According to DD-PBE0, interstitial H in amorphous In-Si-Zn oxide (In:Si:Zn = 3:1:2) (remark: a learned potential made the glass; not checked against measurements; leaves out levels buried in the valence band; some of its traps are shallow in r2SCAN, and may ionise in a larger cell) has a standard deviation over sites of the filled Kohn-Sham defect level (charge -1, as a hydroxyl beside two trapped electrons) of 0.48 eV.